Calculated properties

| crystal | symmetry | case | theory | remark | result |
|---|---|---|---|---|---|
| PdCa2F6 | Cmce, No. 64 | electrons as charge carriers | HSE06+SOC | The electrons are so heavy that they may hop rather than move in bands, which the calculation assumes | thermopower at room temperature for a doping level of 1e+18 cm⁻³ -830 μV K⁻¹; thermopower at room temperature for a doping level of 1e+19 cm⁻³ -632 μV K⁻¹; thermopower at room temperature for a doping level of 1e+20 cm⁻³ -433 μV K⁻¹; thermopower at room temperature for a doping level of 1e+21 cm⁻³ -232 μV K⁻¹ |
| BaRbPS4 | Pnma, No. 62 | - | r2SCAN+rVV10 | without LO-TO splitting | top zone-centre optical mode 584 1/cm |
| Zn2TeS | Cm, No. 8 | - | r2SCAN | signs depend on the cell's orientation | piezoelectric charge constant (d31) 0.0 pC/N; piezoelectric charge constant (d32) 0.6 pC/N; piezoelectric charge constant (d33) 0.0 pC/N; piezoelectric charge constant (d35) 0.6 pC/N |
| ZrMn2Ge4O12 | P4/nbm, No. 125 | - | r2SCAN+U | - | vib. free energy (50 K) 73 meV per atom; vib. free energy (100 K) 72 meV per atom; vib. free energy (200 K) 64 meV per atom; vib. free energy (298 K) 49 meV per atom; vib. free energy (600 K) -33 meV per atom; vib. free energy (1000 K) -195 meV per atom |
| Rb2Si4O9 | P63/m, No. 176 | - | r2SCAN | - | average phonon frequency of the Rb atoms 96 1/cm; average phonon frequency of the Si atoms 573 1/cm; average phonon frequency of the O atoms 532 1/cm |
| CaBi2O6 | P42/mnm | at 600 K | r2SCAN | - | lattice thermal conductivity along the a axis within a single 100 nm grain 3.2 W m⁻¹ K⁻¹; grain-interior phonon thermal conductivity parallel to b at 100 nm grain size 3.2 W m⁻¹ K⁻¹; c-axis κph within one 100 nm crystallite 2.6 W m⁻¹ K⁻¹ |
| Ag2BeSiS4 | I-4 | electrons | HSE06+SOC | - | thermopower at 600 K for a doping level of 1e+18 cm⁻³ -435 μV K⁻¹; thermopower at 600 K for a doping level of 1e+19 cm⁻³ -247 μV K⁻¹; thermopower at 600 K for a doping level of 1e+20 cm⁻³ -116 μV K⁻¹ |
| AuGd3O6 | P-1, No. 2 | at 600 K | r2SCAN | - | frequency at which the normalised accumulated lattice thermal conductivity reaches 50% 44 1/cm; frequency at which the normalised accumulated lattice thermal conductivity reaches 90% 157 1/cm |
| GaPdTb | Pnma, No. 62 | - | r2SCAN | - | TCR at room temperature 0.34 % per K; ρ(77 K) 9.9 μΩ-cm; ρ_wire (8 nm, 300 K, best of three axes) 54 μΩ-cm; current-weighted electron mean free path at room temperature 3.8 nm; Drude relaxation time at room temperature 7.2 fs; electronic thermal conductivity from the Wiedemann–Franz law at room temperature 15 W m⁻¹ K⁻¹ |
| Al3CuSe5 | P1, No. 1 | - | r2SCAN | signs depend on the cell's orientation | Pockels coefficient r52 0.97 pm/V; Pockels coefficient r61 -0.86 pm/V; Pockels coefficient r12 -0.80 pm/V; Pockels coefficient r22 0.54 pm/V; Pockels coefficient r23 0.45 pm/V; Pockels coefficient r13 -0.44 pm/V |
| PrKS2 | R-3m, No. 166 | at 600 K | r2SCAN+rVV10 | - | κ_lat 2.1 W m⁻¹ K⁻¹; κ_lat without phonon-isotope scattering 2.1 W m⁻¹ K⁻¹; phonon thermal conductivity for a grain size of 100 nm 1.7 W m⁻¹ K⁻¹; lattice thermal diffusivity 1.4 mm²/s; ρc_v 1.46 MJ/(m³ K); heat-capacity-weighted anharmonic linewidth (% of frequency) 3.6 |
| GaNd3O6 | Cmc21, No. 36 | - | r2SCAN | without LO-TO splitting | top zone-centre optical mode 652 1/cm |